Fe2CoNi4W (P4/mmm), 1 + 1 superlattice by GAM => density of states within about 0.4 eV of the Fermi level 1.040 states/eV per atom, spin polarisation near the Fermi level -42.50 %, largest spin moment on one atom 2.979 μB
LaPtGaN (P4/nmm) by BEEF-vdW => density of states within about 0.4 eV of the Fermi level 0.340 states/eV per atom